Computed values

crystal & symmetry & system & functional & result \\
\hline
wurtzite LiF & P63mc & +2% biaxial strain in the (0001) plane & PET-OMAD-S (machine-learned potential) & strain energy per atom 1.605 meV/atom; direction-averaged in-plane stress σip (positive for tension) 1.135 GPa \\
In6Se5S & - & 2D slab, +1% uniaxial strain along a shortest lattice vector & r2SCAN+D3(BJ) & electron affinity 4.29 eV \\